Simulation summary

r²SCAN+rVV10 gives a full inhibitor layer of butyltrihydroxysilane (bound by Si(nBu)(OH)3 + OH* → SiC4H11O3* + H2O) on amorphous Al2O3 with 7.2 OH per nm² (1.11 nm² cell, 3.6 molecules per nm²) (remark: one patch of a glass that a learned potential made; sensitive to the site; the slab has a lower form) a mean surface-adsorbate O-Al bond length of 1.86 Å, a mean Bader charge summed over the atoms of a molecule's largest adsorbed fragment of -0.88 e and an inhibitor-induced change in the dipole moment of the cell, relative to the uninhibited surface, positive if its positive end points away from the surface of -0.14 e Å.

ωB97M-V//r²SCAN+rVV10 predicts that the ligand transfer O* + Hacnac → O-H* + acnac* (acnac = 4-iminopent-2-en-2-olate), which hands acnac to a top Hf atom (originally bonded to 5 O) on bare amorphous HfO2 (1.19 nm² cell) (remark: not checked against measurements; one patch of a glass that a learned potential made) has a reaction barrier with respect to the adsorbed reactant of 0.49 eV, an apparent activation barrier relative to the separated reactants of -2.08 eV and an activation barrier in the reverse direction of 0.09 eV.

r2SCAN gives the V_Ni–B complex in cubic Ni3 Si1 in Pm-3m, cubic (8 Ni and 4 Si around the boron atom) (remark: not checked against measurements) an interstitial B–vacancy binding energy without zero-point correction (positive = attractive) of 1.49 eV and a binding energy Eb between the vacancy and the B interstitial (zero-point vibrations included, positive if binding is favourable) of 1.58 eV.

ωB97X-D3(BJ) predicts that gaseous Mo(CO)3(NH3) (name: amminetricarbonylmolybdenum) has a zero-point energy of 1.741 eV.